Computed values

We ran PBEsol on HSE06 geometries on Ca on Zr's site next to Ta on Zr's site in monoclinic ZrO2 (space group P21/c) (charge -2, spin 1/2, about C1 symmetry, nucleus: O with 3 Zr at 2.10 to 2.31 Å and 1 Ta at 2.24 Å, 2.24 Å from the atom with the most spin) and found that its a$_{iso}$(¹⁷O) is 0.75 MHz, its electron–nuclear dipolar coupling constant T for ¹⁷O (A∥ = A$_{iso}$ + 2T) is -3.41 MHz, its ¹⁷O quadrupole coupling constant is -1.20 MHz and its local spin population from Voronoi analysis is 0.038 electrons.

When the Hf$_{\mathrm{Al}}$-Zn$_{\mathrm{Al}}$ complex in α-alumina (charge +1, spin 1/2, about C1 symmetry, nucleus: O with 3 Al at 1.88 to 1.99 Å and 1 Zn at 1.95 Å, with the most spin) is calculated with PBEsol on HSE06 geometries (remark: HSE06, which gave the structure, may spread the hole too far), the a$_{iso}$(¹⁷O) is -15.1 MHz, the electron–nuclear dipolar coupling constant T for ¹⁷O (A∥ = A$_{iso}$ + 2T) is -40.2 MHz, the ¹⁷O quadrupole coupling constant is -5.43 MHz and the local spin population from Voronoi analysis is 0.248 electrons.

We ran DFT-HSE06 on the La$_{\mathrm{Hf}}$-Ta$_{\mathrm{Hf}}$ complex in polar orthorhombic hafnium oxide (space group Pca2$_{1}$) (charge -3, spin 1/2, about C1 symmetry, nucleus: O with 4 Hf at 2.13 to 2.26 Å, 3.67 Å from the atom with the most spin) (remark: the electron may be partly the host's own) and found that its a$_{iso}$(¹⁷O) is -4.65 MHz, its electron–nuclear dipolar coupling constant T for ¹⁷O (A∥ = A$_{iso}$ + 2T) is -1.36 MHz, its ¹⁷O quadrupole coupling constant is -1.66 MHz, its η$_{EFG}$ is 0.56, its local spin population from Voronoi analysis is 0.019 electrons and its s-projected spin magnetization within the atom's PAW sphere is 0.001 electrons.

We ran r2SCAN on HSE06 geometries on the Sc$_{\mathrm{Hf}}$-H$_{\mathrm{i}}$ complex in ordered Hf$_{0.5}$Zr$_{0.5}$O$_{2}$ (space group Pc) (polar orthorhombic phase, Hf and Zr in alternate (001) planes, charge -1, spin 1/2, about C1 symmetry, nucleus: O with 2 Hf at 2.11 to 2.27 Å and 2 Zr at 2.14 to 2.23 Å, 2.23 Å from the atom with the most spin) (remark: this charge is never the stable one; in a test radical the isotropic part was over 25% off the all-electron value) and found that its a$_{iso}$(¹⁷O) is -15.5 MHz and its electron–nuclear dipolar coupling constant T for ¹⁷O (A∥ = A$_{iso}$ + 2T) is -5.80 MHz.